First-principles data

HSE06 predicts that rhombohedral Cu₂SnBr₆ (R3̄) has a calculated band gap E_g of 1.68 eV.